Simulation summary

With r²SCAN, we obtain for Nb3Mo2C (space group #129) (spin polarization neglected) a mean atomic volume of 15 A^3/atom. Calculations on Pt2O3 (platinum sesquioxide) (space group #8) with r²SCAN yield a mean atomic volume of 11 A^3/atom.